Simulation summary

Crystal, Case, Theory, Remark, Oxygen-17 quadrupolar coupling C_Q [MHz], Electric-field-gradient (EFG) asymmetry η
amorphous InGaZnO4 generated with a cooling rate of 270 K/ps, "O atom (neighbours Ga at 1.86 Å (which has 4 O), Ga at 1.93 Å (3 O), Zn at 2.06 Å (5 O), In at 2.51 Å (5 O); 2.58 Å from the defect) at an O vacancy holding one H (charge +1; as H on metal; the missing O was bonded to 2 In, 1 Ga and 1 Zn; nearest metals Ga at 1.8 Å, Zn at 2.2 Å, In at 2.6 Å, In at 2.8 Å and Ga at 3.3 Å)", LAK on r²SCAN geometries, such values missed their lab check; a learned potential made the glass, 2.65, 0.53